compound  space group  system  functional  remark  result
H-passivated Si0.5Ge0.5(100)-2×1 surface with one H atom per dimer atom  -  band of the bend of GeH bonded to three Si (2 modes per cell) at the reacting site after the step Si-H* + Hf(NEtMe)4 → Si-Hf(NEtMe)3* + HNEtMe, 1.2 nm² surface cell  rev-vdW-DF2  one random arrangement of the alloy; the product may have lower forms  harmonic vibrational frequency (intensity-weighted average) 555 cm-1
T-phase (P4mm) PbZr0.5Ti0.5O3 (001) layer between two grounded V (001) contacts  -  17 cation planes thick, ending in (Zr,Ti)O2, ordered alloy, bcc V strained to fit the film, abrupt single-domain model  r2SCAN+rVV10  not checked against measurements  bulk value of the average out-of-plane cation–anion polar shift 0.42 Å
clean TiN(100)  -  C atom (in C4H12NSi; bonded to 3 H and C; one of 2 alike) of the adsorbed product of the step SiH2(NEt2)2 → SiH2(NEt2)* + NEt2*, 0.86 nm⁻² coverage  RPBE ΔSCF on r2SCAN+rVV10 geometries  not checked against measurements; the program warned about the relaxation's electronic state; the product may have lower forms; the hole is probably overscreened in this small cell  core-level C 1s binding-energy shift (relative to C bonded to 3 H and C in gaseous SiH2(NEt2)2, after adding the adsorbate-free surface's work function) -1.39 eV
TiSi  Pnma  vacancy-mediated migration of Ir, on the Ti site, paired with a V_Ti, axes b < c < a  r²SCAN  this method missed its lab check  activation energy for diffusion with a frozen-in vacancy concentration 2.73 eV